| Formula | Space group | Case | Functional | Remark | Result |
|---|---|---|---|---|---|
| Sn2Si5Ge7 | Imm2, no. 44 | neutral interstitial H, 28-atom cell | r2SCAN+rVV10 | - | calculated gap between filled and empty levels 0.000 eV |
| MgCd2S3 | Pmn2_1, no. 31 | Sb on the S site (next to 4 Cd), 16.7% Sb | DFT-PBEsol | - | calculated gap between filled and empty levels 0.000 eV |
| rock salt SnSe | Fm-3m, no. 225 | Ge on the Sn site, 1 in 16 | B3LYP | doubtful: the k-points may have missed a band edge, or a crossing of bands | calculated gap between filled and empty levels 0.019 eV |
| skutterudite IrSb3 | - | - | DFT-PBEsol | - | calculated gap between filled and empty levels 0.182 eV; calculated widest gap near the Fermi level 0.253 eV |
| Al2GaB3N3P3 | P-62m, no. 189 | Pb on the Al site, 1 in 6 | PBE+D3 | - | calculated gap between filled and empty levels 0.000 eV |
| chalcopyrite ZnGeP2 | I-42d | neutral Zn-on-P antisite, 32-atom cell | DFT-PBE | - | calculated gap between filled and empty levels 0.000 eV |
| ordered In0.5Al0.5As0.5Sb0.5 | P3m1, no. 156 | - | DFT-PBE | - | calculated gap between filled and empty levels 0.015 eV |
| AgAlSSe | R3m | Zn substituting for Al, under +3% of biaxial strain in the (0001) plane (on the ordered crystal's own axes), 14.3% Zn | DFT (LDA) | - | calculated gap between filled and empty levels 0.000 eV |
| TiS3 | P2_1/m, no. 11 | Cl on the S site (site 3 of 3), under +0.75% of biaxial strain in the (001) plane, 16.7% Cl | LDA+U | - | calculated gap between filled and empty levels 0.000 eV |
| GeSi5 | P2/m, no. 10 | N on the Ge site, 1 in 4 | DFT (r2SCAN) | - | calculated gap between filled and empty levels 0.000 eV |
| Bi2Sb2STe5 | P-1 | neutral Te vacancy (next to 4 Bi and 2 Sb), 30-atom cell | PBE+D3(BJ) | - | calculated gap between filled and empty levels 0.000 eV |
| ordered Ge0.375Si0.625 | Pmm2, no. 25 | P on the Ge site (site 2 of 2), under +1.5% of biaxial strain in the (001) plane, 1 in 12 | DFT-PBEsol | - | calculated gap between filled and empty levels 0.000 eV |
| ordered Sn0.1875Ge0.125Si0.6875 | Cm, no. 8 | neutral antisite Sn on the Ge sublattice (next to 1 Si and 3 Sn), 48-atom cell | DFT-PBEsol | - | calculated gap between filled and empty levels 0.000 eV |
| wurtzite AlP | P63mc | neutral P-on-Al antisite, 36-atom cell | r2SCAN0 | - | calculated gap between filled and empty levels 1.828 eV |
| ordered Ga0.5Al0.5As | P3m1, no. 156 | Sn on the Ga site (site 3 of 3), 1 in 9 | DFT-PBEsol | - | calculated gap between filled and empty levels 0.000 eV |
| MnFe2Al | I4/mmm, no. 139 | neutral interstitial O, 32-atom cell | DFT-PBEsol | - | calculated gap between filled and empty levels 0.000 eV |
| ordered Ge0.75Si0.25O2 | Cmmm, no. 65 | Bi on the Ge site (site 1 of 2), 1 in 6 | hybrid DFT (HSE06) | - | calculated gap between filled and empty levels 0.000 eV |
| Sn3Ge4Si5 | P3m1 | - | RPBE | - | calculated gap between filled and empty levels 0.000 eV |
| GaZnInO4 | R3m, no. 160 | P on the O site (next to 1 Ga and 3 In), 1 in 16 | DFT-PBEsol | - | calculated gap between filled and empty levels 0.000 eV |
| In3P2Sb | P3m1, no. 156 | Bi on the Sb site, 1 in 4 | RPBE | - | calculated gap between filled and empty levels 0.000 eV |
| Ga4SbAs3 | P3m1 | Ge substituting for Ga (site 3 of 4), 1 in 16 | PBE+D3 | - | calculated gap between filled and empty levels 0.000 eV |
| ordered Zr0.5Ti0.5SSe | P3m1, no. 156 | Br on the Se site (next to 3 Zr), under -3% of biaxial strain in the (0001) plane, 1 in 8 | PBE+D3(BJ) | - | calculated gap between filled and empty levels 0.000 eV |
| ordered HgS0.25Te0.75 | Pmm2, no. 25 | - | r2SCAN+D3(BJ) | - | calculated gap between filled and empty levels 0.016 eV |
| ordered Zn0.5Hg0.5S0.5Te0.5 | Pmm2, no. 25 | Sb on the Te site, 1 in 8 | DFT (LDA) | - | calculated gap between filled and empty levels 0.000 eV |
| ordered In0.8Al0.2P0.6Sb0.4 | Cm, no. 8 | neutral vacancy on the P sublattice (site 2 of 3), 30-atom cell | DFT-PBE | - | calculated gap between filled and empty levels 0.000 eV |
| ordered Ga0.75Al0.25Sb | R3m, no. 160 | neutral vacancy on the Sb sublattice (site 4 of 4), 32-atom cell | DFT (LDA) | - | calculated gap between filled and empty levels 0.000 eV |
| GaAlO3 | R3, no. 146 | N on the O site (site 2 of 2), 1 in 24 | HSE06@PBE | - | calculated gap between filled and empty levels 2.784 eV; net spin moment of the cell 1 μB; largest spin moment on one atom 0.264 μB |
| KCd4P3 | R-3m, no. 166 | Ag on the Cd site (3-fold site), under -3% of biaxial strain in the (0001) plane, 25% Ag | DFT-PBEsol | - | calculated gap between filled and empty levels 0.000 eV |
| ordered Ba0.5Sr0.5TiO3 | R3m, no. 160 | N on the O site (5-fold site), 16.7% N | hybrid DFT (HSE06) | - | calculated gap between filled and empty levels 0.382 eV; net spin moment of the cell 1 μB; largest spin moment on one atom 0.566 μB |
| SnGeS4 | P3m1 | Ga substituting for Sn, 1 in 4 | PBE+D3(BJ) | - | calculated gap between filled and empty levels 0.000 eV |
| ordered SnS1.5Te0.5 | R-3m, no. 166 | P on the S site, 1 in 12 | DFT (r2SCAN) | - | calculated gap between filled and empty levels 0.000 eV |
| Ga5AlPAs5 | Pm, no. 6 | neutral antisite As on the Ga sublattice (site 5 of 5), 24-atom cell | DFT-PBE | - | calculated gap between filled and empty levels 0.000 eV |